PET-OMat-S (machine-learned potential) gives zinc-blende ZnTe(110) (8.6 Å thin film) a surface energy of 0.23 J m⁻². In experiments on it, the surface energy is 0.56 J/m² ((110) face, fracture energy, fracture experiments).